Computed values

Ga4Al3P7 (R3m, rhombohedral) (+1% biaxial strain parallel to (0001)) was studied in GFN1-xTB (tight binding), where its strain energy equals 2.049 meV/atom and its average of the two in-plane principal stresses (tension taken as positive) equals 1.465 GPa.

defect chalcopyrite CdAl2Te4 (+3% biaxial strain parallel to (001)) was studied in PET-OMat-S (machine-learned potential), where its strain energy equals 5.919 meV/atom and its average of the two in-plane principal stresses (tension taken as positive) equals 0.853 GPa.

Within PET-OMat-S (machine-learned potential), Li2VSe2 (Fmm2, orthorhombic) (-1% biaxial strain parallel to (001)) is found to have a strain energy of 0.841 meV/atom and an average of the two in-plane principal stresses (tension taken as positive) of -0.650 GPa.

Within EAM (force field), bcc tantalum (under uniaxial strain of +2.4% in the [110] direction, other dimensions fixed) is found to have a strain energy of 10.45 meV/atom and a σ (uniaxial, tension positive) of 8.260 GPa.

Within SevenNet-l3i5 (machine-learned potential), LiAlSn2O6 (R3, rhombohedral) (+2.4% biaxial strain parallel to (0001)) is found to have a strain energy of 12.51 meV/atom and an average of the two in-plane principal stresses (tension taken as positive) of 7.442 GPa.

Within PET-OMat-S (machine-learned potential), rhombohedral indium oxide (under uniaxial strain of +3% in the [0001] direction, other dimensions fixed) is found to have a strain energy of 7.014 meV/atom and a σ (uniaxial, tension positive) of 5.577 GPa.

Hf2CN (R-3m, rhombohedral) (+1% strain applied along the [0001] axis) was studied in CHGNet 0.3.0 (machine-learned potential), where its strain energy equals 1.115 meV/atom and its σ (uniaxial, tension positive) equals 2.523 GPa.

Within r2SCAN+D4, arsenic pentafluoride (AsF5) (I4/m, tetragonal) (+1.6% biaxial strain parallel to (001)) is found to have a strain energy of 0.467 meV/atom and an average of the two in-plane principal stresses (tension taken as positive) of 0.347 GPa.

Hf3NbO8 (Amm2, orthorhombic) (-2% strain applied along the [010] axis) was studied in PET-OMat-S (machine-learned potential), where its strain energy equals 3.149 meV/atom and its σ (uniaxial, tension positive) equals -4.531 GPa.

CdZn2S2Se (I-4m2, tetragonal) (under uniaxial strain of +2% in the [100] direction, other dimensions fixed) was studied in CHGNet 0.3.0 (machine-learned potential), where its strain energy equals 2.122 meV/atom and its σ (uniaxial, tension positive) equals 1.496 GPa.

Within PET-MAD-S 1.6 (machine-learned potential), GaAl2As3 (I-4m2, tetragonal) (-1% strain applied along the [001] axis) is found to have a strain energy of 0.498 meV/atom and a σ (uniaxial, tension positive) of -0.695 GPa.

Within rigid-ion Morse (force field), ordered Ge0.25Si0.75O2 (Immm, orthorhombic) (strained +1.5% in shear between [010] and [001]) is found to have a strain energy of 0.925 meV/atom and a shear stress component of 2.297 GPa.